Relaxed structures from a DFT study of a Si dangling bond (backed by three Si) near the interface of HfO2 on Si(001)

They can include metastable forms and reference structures, such as a clean host or a free molecule. Learned potentials proposed many of the starting structures, and made any amorphous part.

A reaction's end (ClH5Hf39O91Si104), relaxed in r2SCAN:
240
Lattice="10.8885 0 0 0 10.8885 0 -0.3885 -0.5417 31.6355" pbc="T T T"
O 1.437 9.363 0.149
O 1.349 4.314 0.289
Si 7.692 8.447 0.399
Si 0.237 10.445 0.423
Si 5.469 10.811 0.486
Si 2.446 3.113 0.563
Si 0.038 5.244 0.635
Si 2.495 8.248 0.723
Si 5.864 5.036 0.78
Si 7.488 3.28 1.04
Si 1.265 1.343 1.666
Si 9.391 9.493 1.734
Si 6.744 6.866 1.916
Si 4.008 9.572 1.902
Si 6.597 1.368 1.989
Si 4.022 4.124 1.956
Si 9.418 4.111 2.017
Si 1.187 6.799 1.98
Si 8.095 -0.002 3.18
Si 2.602 0.073 3.19
Si 10.799 2.628 3.186
Si 10.69 8.187 3.245
Si 2.623 5.472 3.283
Si 8.11 5.551 3.337
Si 5.335 8.181 3.259
Si 5.251 2.708 3.362
Si 1.22 9.57 4.545
Si 9.422 1.342 4.588
Si 1.252 4.042 4.567
Si 6.685 4.122 4.611
Si 3.956 6.84 4.633
Si 6.724 9.544 4.577
Si 3.91 1.346 4.679
Si 9.437 6.858 4.71
Si 8.051 2.724 5.935
Si 2.565 8.198 5.94
Si 5.339 -0.011 5.954
Si 10.758 -0.005 5.962
Si 2.571 2.728 6.001
Si 10.804 5.423 5.957
Si 5.31 5.461 5.98
Si 8.036 8.206 6
Si 1.207 1.363 7.33
Si 6.685 1.364 7.317
Si 3.95 4.09 7.345
Si 9.412 4.08 7.298
Si 1.248 6.803 7.329
Si 6.674 6.827 7.326
Si 3.954 9.526 7.299
Si 9.401 9.543 7.354
Si 2.591 -0.001 8.646
Si 8.05 5.45 8.64
Si 8.028 0.006 8.705
Si 5.316 2.714 8.685
Si 10.746 2.727 8.679
Si 2.595 5.447 8.712
Si 5.29 8.162 8.674
Si 10.751 8.152 8.688
Si 3.921 1.346 10.03
Si 9.396 1.378 10.044
Si 6.695 4.105 10.002
Si 9.388 6.779 10.045
Si 1.249 9.523 10.011
Si 6.635 9.517 10.044
Si 1.214 4.07 10.058
Si 3.969 6.801 10.064
Si -0.101 0.01 11.357
Si 5.253 -0.017 11.4
Si 2.571 2.695 11.415
Si 8.045 2.769 11.371
Si -0.14 5.428 11.425
Si 5.334 5.415 11.399
Si 7.972 8.106 11.379
Si 2.59 8.169 11.388
Si 6.604 1.445 12.644
Si 9.38 9.512 12.601
Si 3.963 4.05 12.744
Si 1.266 6.786 12.744
Si 1.219 1.341 12.811
Si 9.39 4.077 12.813
Si 6.649 6.744 12.826
Si 3.907 9.502 12.806
Si 8.005 0.057 13.819
Si 10.707 8.159 13.97
Si 2.665 5.425 14.113
Si 2.562 -0.019 14.206
Si -0.108 2.737 14.184
Si 5.29 2.706 14.15
Si 8.014 5.378 14.223
Si 5.235 8.093 14.155
Si 6.698 9.602 15.158
Si 9.251 1.333 15.311
Si 9.487 6.774 15.421
Si 1.139 9.428 15.438
Si 1.328 4.099 15.53
Si 3.978 1.312 15.577
Si 6.613 4.027 15.625
Si 3.938 6.735 15.655
Si 8.118 8.339 16.434
Si 10.336 -0.284 16.549
Si 0.353 5.873 16.726
Si 1.995 7.628 16.67
Si 5.562 -0.016 16.755
Si 7.692 2.291 16.806
Si 2.921 2.963 16.903
Si 5.149 5.203 17.109
O 9.188 9.486 17.193
O 6.648 1.101 17.341
O 6.982 7.644 17.325
O 4.035 4.023 17.58
O 10.586 0.434 18.012
H 8.392 2.832 17.997
O 4.999 9.88 17.956
H 2.16 8.065 18.073
O -0.008 5.418 18.234
O 2.366 2.317 18.301
O 5.738 5.754 18.538
Hf 5.962 7.985 19.027
Hf 9.225 10.22 19.283
O 7.703 8.98 19.398
Hf 0.986 1.388 19.451
O 1.653 10.277 19.518
O 3.889 7.855 19.56
Hf 3.653 9.968 19.681
O 10.565 2.828 19.774
O 8.558 6.142 19.822
O 8.075 0.879 19.865
O 4.322 1.026 19.928
O 5.96 2.999 19.993
Hf 10.093 4.845 19.955
Hf 3.939 3.135 20.197
O 10.103 8.724 20.271
Hf 6.805 4.935 20.421
O 2.468 4.522 20.478
O 8.483 3.762 20.638
O 5.459 9.68 20.601
O 6.503 7.118 20.743
O 10.475 0.362 20.762
Hf 6.238 0.833 20.758
O 4.797 5.031 21.044
O 2.08 1.943 21.065
Hf 3.312 6.578 21.113
Hf 8.374 7.83 21.143
Hf 9.184 1.991 21.36
Hf 0.838 9.556 21.45
O 0.331 5.263 21.522
O 1.498 7.623 21.561
O 2.925 10.048 21.614
O 7.566 9.909 21.874
O 7.272 1.925 22.151
O 4.073 2.83 22.24
Hf 1.635 3.787 22.266
O 4.384 7.639 22.305
O 9.111 6.327 22.387
O -0.248 2.813 22.538
O 6.879 4.926 22.473
O 5.224 0.416 22.628
Hf 3.185 0.845 22.724
Hf 5.663 9.073 22.736
O 10.141 8.715 22.81
O 3.026 5.391 22.919
Hf 0.134 6.745 22.979
O 1.031 -0.288 23.249
Hf 5.013 4.489 23.223
O 7.398 7.961 23.228
O 9.213 0.745 23.325
O 2.013 2.228 23.659
Hf 8.592 9.75 23.679
O 0.839 5.019 24.029
Hf 7.797 6.005 23.983
Hf 0.179 1.456 24.057
Hf 6.743 1.48 24.057
O 1.611 7.691 24.326
O 6.082 3.281 24.433
O 3.251 -0.292 24.464
O 5.678 5.993 24.481
O 6.641 10.347 24.461
O 4.929 8.561 24.726
O 9.902 6.648 24.808
Hf 2.608 5.948 24.922
O 3.647 4.181 25.077
O 8.53 4.425 25.153
Hf 1.604 9.546 25.216
O 5.044 1.344 25.476
O 0.212 2.84 25.507
O 8.027 1.514 25.665
Hf 10.483 4.781 25.733
O 8.848 9.595 25.662
O 0.674 0.376 25.775
O 7.602 7.001 25.838
Hf 4.763 10.269 25.837
Hf 5.627 7.238 26.097
Hf 4.316 2.942 26.433
O 1.379 5.607 26.5
O 3.628 6.766 26.49
Hf 9.36 7.747 26.536
Hf 7.703 3.315 26.732
O 0.302 8.687 26.708
O 3.021 9.4 26.718
O 5.837 4.216 26.88
O 6.182 9.178 27.006
Hf 7.956 -0.115 27.206
Hf 0.412 1.806 27.32
O 2.418 2.689 27.334
O 9.702 3.345 27.316
O 9.874 5.977 27.471
O 4.379 0.337 27.844
O 6.932 1.701 27.799
O 9.75 0.472 27.871
Hf 2.239 6.606 28.084
O 6.032 6.753 28.142
O 8.837 8.862 28.182
O 1.362 0.184 28.525
O 7.783 4.399 28.605
O 4.632 2.959 28.719
Hf -0.135 9.673 28.656
Hf 3.054 9.882 28.674
O 3.608 5.305 28.759
Hf 5.788 4.889 28.871
O 1.604 8.405 28.947
Hf 9.97 4.605 28.979
O 6.916 -0.407 29.069
O 0.453 2.936 29.083
O 1.113 5.316 29.126
Hf 5.562 1.16 29.212
Hf 2.443 3.603 29.16
Hf 6.397 8.513 29.163
O 4.43 8.617 29.336
H -0.143 2.193 30.462
O 7.51 7.414 30.505
O 10.202 10.114 30.532
Cl 7.439 2.269 30.617
O 2.735 2.406 30.728
O 4.587 0.149 30.753
H 9.812 1.038 30.794
O 5.447 4.801 30.824
O 9.782 5.095 30.898
O 10.164 1.856 31.176
H 2.76 7.001 31.218
O 6.197 9.131 31.628

A reaction's end (ClH5Hf39O91Si104), relaxed in r2SCAN:
240
Lattice="10.8885 0 0 0 10.8885 0 -0.3885 -0.5417 31.6355" pbc="T T T"
O 6.462 9.641 0.012
O 1.231 9.392 0.092
O 1.216 4.31 0.287
Si 7.594 8.45 0.43
Si 5.314 10.767 0.439
Si 2.388 3.195 0.539
Si 0.135 10.541 0.492
Si 10.842 5.312 0.624
Si 2.31 8.284 0.691
Si 7.245 3.257 0.849
Si 5.73 5.092 0.755
Si 1.198 1.428 1.679
Si 9.268 9.551 1.739
Si 9.216 4.121 1.848
Si 6.424 1.387 1.931
Si 6.62 6.889 1.929
Si 3.846 9.581 1.872
Si 3.904 4.21 1.976
Si 1.069 6.837 2.006
Si 10.639 2.709 3.113
Si 2.491 0.104 3.184
Si 7.948 0.056 3.153
Si 5.201 8.215 3.242
Si 10.572 8.236 3.245
Si 5.13 2.748 3.337
Si 2.509 5.531 3.308
Si 7.995 5.54 3.287
Si 9.306 1.395 4.545
Si 1.113 4.086 4.537
Si 1.109 9.608 4.543
Si 6.58 4.142 4.591
Si 3.853 6.883 4.646
Si 6.599 9.582 4.553
Si 3.799 1.391 4.663
Si 9.311 6.87 4.669
Si 5.232 0.032 5.94
Si 10.645 0.047 5.935
Si 7.953 2.762 5.921
Si 10.694 5.469 5.943
Si 2.467 8.246 5.944
Si 2.447 2.769 5.973
Si 5.218 5.489 5.968
Si 7.923 8.232 5.965
Si 1.107 1.397 7.315
Si 6.593 1.397 7.302
Si 3.849 4.119 7.321
Si 9.318 4.115 7.287
Si 1.151 6.838 7.317
Si 6.582 6.856 7.313
Si 3.864 9.567 7.297
Si 9.301 9.571 7.32
Si 2.504 0.041 8.637
Si 7.966 5.487 8.633
Si 7.943 0.035 8.686
Si 5.227 2.75 8.668
Si 10.66 2.764 8.669
Si 2.51 5.482 8.697
Si 5.208 8.196 8.663
Si 10.662 8.193 8.67
Si 3.848 1.378 10.023
Si 9.32 1.402 10.03
Si 1.141 4.099 10.047
Si 6.618 4.135 9.989
Si 9.315 6.811 10.036
Si 6.564 9.544 10.034
Si 1.173 9.553 9.999
Si 3.895 6.829 10.052
Si 10.722 0.041 11.349
Si 5.191 0.014 11.391
Si 2.506 2.729 11.408
Si 7.979 2.8 11.357
Si 5.269 5.447 11.39
Si 10.686 5.461 11.416
Si 7.908 8.14 11.375
Si 2.524 8.2 11.377
Si 6.553 1.469 12.637
Si 9.328 9.536 12.599
Si 3.91 4.076 12.738
Si 1.215 6.809 12.737
Si 1.163 1.367 12.805
Si 9.337 4.101 12.803
Si 6.594 6.771 12.82
Si 3.853 9.527 12.798
Si 7.966 0.09 13.818
Si 10.663 8.181 13.967
Si 5.246 2.732 14.141
Si 2.626 5.454 14.111
Si 2.516 0.008 14.199
Si -0.152 2.767 14.182
Si 7.972 5.407 14.214
Si 5.19 8.123 14.153
Si 6.67 9.624 15.151
Si 9.223 1.354 15.319
Si 9.457 6.787 15.423
Si 1.105 9.443 15.432
Si 1.302 4.118 15.528
Si 3.95 1.327 15.569
Si 6.582 4.047 15.611
Si 3.909 6.756 15.66
Si 8.096 8.362 16.428
Si 10.314 -0.268 16.554
Si 0.332 5.887 16.731
Si 1.968 7.649 16.675
Si 5.544 0.004 16.751
Si 7.663 2.318 16.805
Si 2.909 2.981 16.899
Si 5.143 5.222 17.112
O 9.164 9.505 17.192
O 6.615 1.133 17.34
O 6.955 7.661 17.31
O 4.03 4.036 17.58
O 10.597 0.419 18.023
H 8.355 2.866 17.998
O 5.002 9.895 17.951
H 2.143 8.085 18.078
O -0.001 5.412 18.239
O 2.374 2.323 18.299
O 5.756 5.751 18.539
Hf 6.003 7.976 19.052
Hf 9.253 10.196 19.309
O 7.762 8.928 19.398
Hf 1.019 1.366 19.456
O 1.698 10.266 19.52
O 3.935 7.861 19.568
Hf 3.702 9.967 19.687
O 10.597 2.806 19.779
O 8.593 6.107 19.835
O 8.103 0.859 19.879
O 4.341 1.034 19.934
O 5.998 2.979 20.012
Hf 10.135 4.822 19.973
Hf 3.959 3.141 20.18
O 10.157 8.701 20.283
Hf 6.859 4.922 20.438
O 2.51 4.527 20.476
O 5.532 9.699 20.594
O 8.527 3.734 20.653
O 10.516 0.34 20.778
Hf 6.262 0.886 20.76
O 6.551 7.101 20.766
O 4.847 5.026 21.042
O 2.111 1.937 21.06
Hf 3.37 6.584 21.128
Hf 8.431 7.811 21.173
Hf 9.238 1.968 21.377
O 0.382 5.232 21.54
Hf 0.891 9.532 21.456
O 1.555 7.6 21.565
O 2.979 10.027 21.614
O 7.691 9.813 21.871
O 7.341 1.901 22.182
O 4.085 2.838 22.216
Hf 1.698 3.769 22.278
O 4.446 7.644 22.322
O 9.18 6.291 22.407
O 6.937 4.879 22.486
O 5.287 0.417 22.627
O -0.191 2.782 22.553
Hf 3.246 0.825 22.716
Hf 5.759 9.063 22.738
O 10.229 8.679 22.831
O 3.072 5.401 22.914
Hf 0.202 6.716 22.995
O 1.119 -0.298 23.245
Hf 5.046 4.482 23.207
O 7.472 7.906 23.262
O 9.266 0.714 23.38
O 2.084 2.206 23.664
Hf 8.674 9.698 23.719
Hf 7.881 5.94 24.004
Hf 0.252 1.428 24.067
Hf 6.849 1.436 24.102
O 0.912 4.993 24.053
O 1.681 7.689 24.329
O 5.992 3.186 24.407
O 6.745 10.305 24.399
O 3.364 -0.297 24.472
O 5.779 5.947 24.491
O 5.036 8.543 24.747
O 9.991 6.605 24.844
Hf 2.666 5.953 24.934
O 3.717 4.212 25.05
O 8.614 4.355 25.198
Hf 1.739 9.541 25.219
O 0.317 2.806 25.52
O 5.223 1.256 25.586
O 8.082 1.463 25.746
O 8.913 9.525 25.71
O 0.778 0.332 25.767
Hf -0.308 4.741 25.777
O 7.701 6.941 25.853
Hf 4.833 10.216 25.908
Hf 5.724 7.195 26.087
Hf 4.49 2.956 26.338
O 1.473 5.616 26.536
O 3.72 6.794 26.462
Hf 9.429 7.659 26.581
O 0.394 8.657 26.733
O 3.093 9.434 26.77
Hf 7.88 3.25 26.858
O 6.022 4.162 26.883
O 6.304 9.134 27.032
Hf 8.091 -0.186 27.293
Hf 0.583 1.776 27.322
O 2.634 2.601 27.253
O 9.853 3.305 27.359
O 9.96 5.899 27.526
O 4.566 0.238 27.923
O 9.914 0.404 27.85
O 7.168 1.645 27.977
Hf 2.406 6.616 28.11
O 6.192 6.687 28.117
O 8.999 8.817 28.233
O 1.495 0.147 28.553
O 3.783 5.262 28.62
Hf 0.057 9.584 28.553
O 4.788 2.903 28.706
O 7.889 4.297 28.724
Hf 3.218 9.915 28.813
Hf 5.931 4.839 28.889
O 0.747 2.954 28.965
O 1.719 8.403 29.001
Hf 2.667 3.572 29.085
Hf 10.196 4.517 29.072
O 7.026 -0.492 29.17
O 1.313 5.317 29.179
Hf 6.406 8.441 29.155
Hf 5.739 1.15 29.281
O 4.435 8.395 29.251
H 9.826 0.354 30.392
Cl 9.52 2.241 30.527
H 7.768 2.279 30.495
O 10.18 10.322 30.531
O 4.422 -0.034 30.617
O 7.473 7.401 30.555
O 6.796 2.245 30.825
O 2.812 2.506 30.778
O 5.355 4.883 30.803
O 9.868 5.329 30.866
H 2.585 7.041 31.196

A reaction's end (ClH5Hf39O91Si104), relaxed in r2SCAN:
240
Lattice="10.8885 0 0 0 10.8885 0 -0.3885 -0.5417 31.6355" pbc="T T T"
O 1.226 4.282 0.249
O 1.342 9.379 0.214
Si 7.603 8.42 0.411
Si 0.147 10.491 0.388
Si 5.318 10.733 0.438
Si 2.398 3.164 0.517
Si 10.868 5.291 0.625
Si 5.742 5.065 0.747
Si 2.382 8.232 0.744
Si 7.266 3.232 0.837
Si 1.196 1.383 1.623
Si 9.294 9.527 1.698
Si 9.242 4.09 1.838
Si 6.448 1.356 1.916
Si 6.639 6.86 1.918
Si 3.898 9.546 1.91
Si 3.915 4.174 1.961
Si 1.098 6.795 2.022
Si 7.973 0.016 3.132
Si 10.671 2.672 3.089
Si 2.499 0.084 3.158
Si 10.581 8.208 3.224
Si 5.144 2.712 3.322
Si 2.533 5.486 3.316
Si 8.016 5.511 3.274
Si 5.248 8.182 3.264
Si 9.327 1.365 4.524
Si 1.13 4.046 4.535
Si 1.122 9.583 4.521
Si 3.809 1.358 4.649
Si 6.595 4.112 4.575
Si 3.875 6.851 4.646
Si 6.636 9.558 4.559
Si 9.332 6.843 4.658
Si 5.248 0.005 5.929
Si 10.662 0.02 5.922
Si 7.971 2.733 5.904
Si 10.711 5.438 5.932
Si 2.48 8.221 5.929
Si 2.466 2.735 5.97
Si 5.238 5.458 5.963
Si 7.951 8.202 5.966
Si 1.12 1.368 7.309
Si 6.608 1.373 7.291
Si 3.864 4.092 7.316
Si 9.331 4.089 7.277
Si 1.166 6.813 7.306
Si 6.599 6.83 7.308
Si 3.876 9.542 7.286
Si 9.323 9.547 7.317
Si 2.517 0.014 8.632
Si 7.981 5.461 8.627
Si 7.957 0.012 8.678
Si 5.242 2.725 8.663
Si 10.673 2.739 8.661
Si 2.523 5.459 8.689
Si 5.221 8.172 8.655
Si 10.68 8.168 8.666
Si 3.859 1.356 10.016
Si 9.33 1.382 10.024
Si 1.151 4.079 10.04
Si 6.629 4.113 9.986
Si 3.905 6.808 10.046
Si 9.327 6.79 10.03
Si 1.186 9.531 9.997
Si 6.574 9.524 10.026
Si 10.731 0.022 11.345
Si 5.2 -0.005 11.387
Si 2.516 2.709 11.402
Si 7.988 2.779 11.355
Si 5.278 5.428 11.386
Si 10.696 5.441 11.412
Si 7.918 8.12 11.368
Si 2.535 8.18 11.376
Si 6.559 1.452 12.635
Si 9.333 9.52 12.595
Si 3.916 4.059 12.735
Si 1.221 6.793 12.735
Si 1.171 1.35 12.8
Si 9.344 4.085 12.8
Si 6.601 6.755 12.815
Si 3.86 9.51 12.796
Si 7.97 0.072 13.817
Si 10.669 8.168 13.965
Si 5.25 2.717 14.141
Si 2.63 5.438 14.108
Si 2.522 -0.007 14.198
Si -0.146 2.751 14.178
Si 7.977 5.393 14.211
Si 5.197 8.107 14.151
Si 6.67 9.611 15.154
Si 9.226 1.34 15.314
Si 9.458 6.778 15.419
Si 1.106 9.434 15.433
Si 1.303 4.107 15.527
Si 3.95 1.316 15.572
Si 6.583 4.037 15.612
Si 3.91 6.742 15.656
Si 8.099 8.352 16.43
Si 10.314 -0.277 16.558
Si 0.33 5.879 16.728
Si 1.97 7.637 16.673
Si 5.545 -0.005 16.755
Si 7.667 2.308 16.8
Si 2.908 2.974 16.901
Si 5.14 5.214 17.114
O 9.163 9.497 17.198
O 6.62 1.123 17.34
O 6.959 7.651 17.314
O 4.029 4.027 17.587
O 10.587 0.42 18.026
H 8.362 2.855 17.993
O 5.003 9.893 17.965
H 2.145 8.072 18.077
O -0.011 5.413 18.237
O 2.365 2.326 18.304
O 5.743 5.753 18.543
Hf 5.99 7.981 19.041
Hf 9.232 10.211 19.311
O 7.738 8.944 19.396
Hf 1.003 1.378 19.458
O 1.688 10.28 19.532
O 3.925 7.876 19.576
Hf 3.69 9.98 19.7
O 10.578 2.817 19.78
O 8.58 6.12 19.838
O 8.082 0.877 19.885
O 4.327 1.046 19.943
O 5.98 2.993 20.021
Hf 10.121 4.833 19.97
Hf 3.942 3.154 20.182
O 10.138 8.719 20.284
Hf 6.842 4.936 20.446
O 2.497 4.544 20.48
O 5.513 9.718 20.616
O 8.509 3.75 20.657
O 10.496 0.355 20.779
Hf 6.245 0.9 20.772
O 6.534 7.112 20.762
O 2.093 1.953 21.065
O 4.832 5.042 21.051
Hf 3.358 6.604 21.133
Hf 8.412 7.823 21.168
Hf 9.216 1.984 21.378
O 0.367 5.251 21.537
Hf 0.872 9.552 21.465
O 1.542 7.619 21.565
O 2.958 10.045 21.632
O 7.684 9.837 21.863
O 7.314 1.923 22.191
O 4.064 2.858 22.223
Hf 1.683 3.791 22.281
O 4.438 7.66 22.332
O 9.165 6.309 22.41
O 6.919 4.891 22.502
O -0.213 2.809 22.553
O 5.26 0.429 22.655
Hf 3.217 0.845 22.73
Hf 5.748 9.084 22.739
O 10.22 8.695 22.829
O 3.057 5.426 22.918
Hf 0.189 6.736 22.991
Hf 5.022 4.508 23.209
O 1.077 -0.267 23.257
O 7.459 7.927 23.25
O 9.244 0.743 23.365
O 2.059 2.229 23.665
Hf 8.668 9.723 23.707
Hf 7.875 5.967 24.012
Hf 6.831 1.446 24.11
Hf 0.219 1.458 24.064
O 0.901 5.029 24.054
O 1.66 7.726 24.331
O 5.928 3.186 24.429
O 6.768 10.323 24.394
O 3.282 -0.24 24.52
O 5.768 5.974 24.499
O 9.976 6.629 24.844
O 5.012 8.599 24.752
Hf 2.653 5.994 24.941
O 3.703 4.254 25.058
O 8.601 4.38 25.212
Hf 1.647 9.55 25.267
O 0.345 2.862 25.497
O 5.236 1.25 25.627
O 8.078 1.482 25.741
O 8.935 9.58 25.705
O 0.647 0.352 25.799
Hf -0.313 4.787 25.782
O 7.694 7.012 25.834
Hf 4.724 10.245 25.929
Hf 5.718 7.237 26.073
Hf 4.533 3.001 26.312
O 1.47 5.658 26.546
O 3.716 6.838 26.458
Hf 9.441 7.694 26.596
O 0.381 8.646 26.745
O 3.02 9.452 26.797
Hf 7.902 3.257 26.873
O 6.055 4.197 26.874
O 6.287 9.206 27.019
Hf 7.939 -0.24 27.228
O 2.648 2.636 27.235
Hf 0.682 1.86 27.275
O 9.884 3.337 27.349
O 9.947 5.933 27.54
O 4.496 0.259 27.95
O 9.794 0.566 27.996
O 7.125 1.64 27.957
Hf 2.42 6.676 28.126
O 6.197 6.732 28.101
O 8.936 8.901 28.184
O 1.441 0.173 28.518
O 3.8 5.308 28.612
O 4.793 2.941 28.678
O 7.898 4.309 28.723
Hf 0.009 9.616 28.682
H 9.592 1.037 28.86
Hf 5.947 4.877 28.882
Hf 3.163 9.944 28.863
O 0.776 2.991 28.952
O 1.666 8.436 29.048
Hf 2.69 3.62 29.09
Hf 10.21 4.539 29.085
O 6.957 -0.481 29.165
O 1.333 5.356 29.182
O 4.364 8.374 29.187
Hf 6.354 8.457 29.195
Hf 5.705 1.174 29.286
Cl 9.533 2.221 30.431
H 7.792 2.246 30.482
O 7.447 7.363 30.526
O 10.22 10.123 30.475
O 4.389 -0.066 30.622
O 6.813 2.223 30.813
O 2.841 2.513 30.753
O 5.362 4.864 30.792
O 9.885 5.337 30.879
H 2.647 6.997 31.233
O 6.059 9.056 31.586

A reaction's end (ClH5Hf39O91Si104), relaxed in r2SCAN:
240
Lattice="10.8885 0 0 0 10.8885 0 -0.3885 -0.5417 31.6355" pbc="T T T"
O 1.446 9.328 0.174
O 1.157 4.14 0.286
Si 7.644 8.42 0.391
Si 0.252 10.417 0.414
Si 5.382 10.758 0.439
Si 2.387 3.083 0.557
Si 10.85 5.205 0.64
Si 2.479 8.193 0.742
Si 5.797 5.058 0.778
Si 7.422 3.305 1.029
Si 1.241 1.317 1.699
Si 9.364 9.483 1.69
Si 6.548 1.349 1.904
Si 3.958 4.12 1.945
Si 6.705 6.858 1.93
Si 3.963 9.545 1.915
Si 1.143 6.751 1.975
Si 9.346 4.108 2.054
Si 8.049 -0.014 3.135
Si 2.559 0.034 3.207
Si 10.753 2.618 3.196
Si 10.633 8.154 3.221
Si 5.207 2.679 3.317
Si 2.579 5.453 3.293
Si 5.307 8.177 3.273
Si 8.049 5.545 3.367
Si 1.162 9.53 4.539
Si 9.365 1.318 4.573
Si 1.212 4.028 4.576
Si 6.624 4.093 4.602
Si 3.918 6.829 4.633
Si 6.7 9.546 4.572
Si 3.875 1.336 4.667
Si 9.402 6.844 4.717
Si 5.306 -0.018 5.947
Si 10.712 -0.024 5.949
Si 8.008 2.71 5.926
Si 2.528 8.185 5.94
Si 2.538 2.712 6
Si 5.269 5.444 5.978
Si 10.767 5.41 5.965
Si 8.005 8.201 5.998
Si 1.169 1.343 7.319
Si 6.649 1.354 7.316
Si 3.914 4.077 7.345
Si 9.373 4.063 7.294
Si 1.215 6.791 7.332
Si 6.641 6.815 7.317
Si 3.922 9.517 7.293
Si 9.368 9.533 7.357
Si 2.561 -0.01 8.641
Si 8.019 5.442 8.635
Si 7.997 -0.001 8.705
Si 5.287 2.707 8.685
Si 10.715 2.713 8.672
Si 2.565 5.438 8.714
Si 10.723 8.145 8.689
Si 5.262 8.153 8.667
Si 3.893 1.337 10.027
Si 9.369 1.369 10.043
Si 6.669 4.099 10.001
Si 9.361 6.77 10.042
Si 1.225 9.515 10.011
Si 6.608 9.507 10.04
Si 1.185 4.059 10.054
Si 3.944 6.793 10.062
Si -0.122 0.005 11.356
Si 5.231 -0.022 11.397
Si 2.548 2.69 11.412
Si 8.024 2.766 11.369
Si 5.313 5.411 11.398
Si 10.726 5.422 11.422
Si 7.95 8.101 11.377
Si 2.57 8.164 11.387
Si 6.585 1.44 12.64
Si 9.361 9.506 12.599
Si 3.943 4.045 12.741
Si 1.248 6.78 12.74
Si 1.2 1.336 12.81
Si 9.372 4.073 12.813
Si 6.63 6.74 12.825
Si 3.89 9.498 12.805
Si 7.992 0.056 13.817
Si 10.693 8.156 13.968
Si 5.276 2.704 14.146
Si 2.651 5.423 14.111
Si 2.549 -0.02 14.204
Si -0.122 2.737 14.184
Si 8.001 5.378 14.222
Si 5.223 8.094 14.156
Si 6.69 9.602 15.157
Si 9.241 1.331 15.311
Si 9.477 6.771 15.422
Si 1.128 9.426 15.435
Si 1.318 4.098 15.53
Si 3.969 1.31 15.575
Si 6.601 4.027 15.62
Si 3.928 6.734 15.654
Si 8.117 8.344 16.434
Si 10.333 -0.28 16.551
Si 0.347 5.873 16.727
Si 1.987 7.629 16.67
Si 5.558 -0.013 16.753
Si 7.684 2.295 16.804
Si 2.918 2.966 16.9
Si 5.146 5.206 17.109
O 9.186 9.49 17.195
O 6.639 1.106 17.342
O 6.981 7.648 17.325
O 4.033 4.024 17.579
O 10.593 0.435 18.013
H 8.385 2.839 17.993
O 5.001 9.882 17.956
H 2.156 8.065 18.074
O -0.006 5.421 18.237
O 2.366 2.319 18.298
O 5.738 5.757 18.537
Hf 5.969 7.993 19.028
Hf 9.234 10.225 19.289
O 7.714 8.984 19.397
Hf 0.995 1.394 19.455
O 1.665 10.286 19.524
O 3.9 7.867 19.565
Hf 3.666 9.98 19.685
O 10.576 2.836 19.778
O 8.569 6.147 19.825
O 8.088 0.889 19.865
O 4.334 1.038 19.926
O 5.974 3.006 19.997
Hf 10.106 4.854 19.965
Hf 3.95 3.146 20.201
O 10.114 8.733 20.281
Hf 6.82 4.944 20.423
O 2.484 4.535 20.482
O 8.497 3.77 20.645
O 5.477 9.695 20.602
O 6.513 7.124 20.74
O 10.487 0.37 20.766
Hf 6.251 0.852 20.755
O 4.814 5.04 21.05
O 2.095 1.956 21.065
Hf 3.333 6.592 21.123
Hf 8.382 7.839 21.144
Hf 9.202 2 21.366
O 0.35 5.275 21.529
Hf 0.856 9.569 21.456
O 1.519 7.635 21.565
O 2.945 10.056 21.616
O 7.591 9.915 21.873
O 7.29 1.932 22.154
O 4.09 2.84 22.242
Hf 1.653 3.8 22.272
O 4.406 7.654 22.314
O 9.135 6.344 22.389
O -0.23 2.825 22.542
O 6.899 4.943 22.475
O 5.242 0.429 22.629
Hf 3.198 0.854 22.728
Hf 5.683 9.093 22.738
O 10.173 8.733 22.826
O 3.046 5.405 22.924
Hf 0.158 6.761 22.984
O 1.065 -0.261 23.243
Hf 5.034 4.498 23.225
O 7.416 7.97 23.226
O 9.233 0.757 23.332
O 2.034 2.245 23.664
Hf 8.615 9.76 23.682
O 0.861 5.034 24.037
Hf 7.824 6.019 23.985
Hf 0.201 1.469 24.065
Hf 6.759 1.485 24.057
O 1.639 7.707 24.329
O 6.108 3.29 24.43
O 3.283 -0.281 24.466
O 5.704 5.999 24.489
O 6.664 10.353 24.458
O 4.956 8.578 24.737
O 9.926 6.659 24.812
Hf 2.625 5.964 24.93
O 3.669 4.196 25.074
O 8.551 4.437 25.156
Hf 1.639 9.562 25.233
O 5.062 1.357 25.488
O 0.241 2.855 25.516
O 8.035 1.511 25.674
Hf 10.508 4.794 25.741
O 8.873 9.606 25.668
O 0.691 0.384 25.773
O 7.631 7.025 25.836
Hf 4.783 10.282 25.852
Hf 5.652 7.246 26.089
Hf 4.318 2.954 26.432
O 1.41 5.619 26.518
O 3.648 6.798 26.487
Hf 9.394 7.757 26.547
Hf 7.718 3.321 26.72
O 0.343 8.685 26.704
O 3.05 9.452 26.743
O 5.842 4.201 26.888
O 6.217 9.196 27.033
Hf 7.991 -0.126 27.216
Hf 0.427 1.825 27.335
O 2.446 2.701 27.343
O 9.71 3.358 27.31
O 9.909 5.988 27.47
O 6.971 1.685 27.828
O 4.448 0.343 27.868
O 9.773 0.493 27.86
Hf 2.283 6.64 28.096
O 6.06 6.74 28.121
O 8.889 8.888 28.185
O 1.413 0.216 28.488
O 7.801 4.435 28.558
Hf -0.078 9.706 28.64
O 3.628 5.299 28.729
Hf 3.098 9.923 28.732
O 4.664 2.957 28.756
Hf 5.809 4.886 28.875
Hf 10.012 4.609 28.977
O 1.637 8.446 28.962
O 6.955 -0.425 29.148
O 0.461 2.964 29.075
Hf 5.601 1.189 29.225
Hf 2.436 3.62 29.164
O 1.14 5.355 29.16
Hf 6.359 8.483 29.156
O 4.394 8.516 29.271
O 7.501 7.411 30.493
O 10.366 10.193 30.508
Cl 7.495 2.539 30.576
H 7.76 -0.308 30.68
O 4.494 0.048 30.663
O 2.73 2.438 30.745
O 5.405 4.856 30.827
O 9.73 5.072 30.896
H 2.761 6.955 31.24
H 8.792 0.512 31.398
O 8.036 -0.053 31.588
O 6.063 9.024 31.598
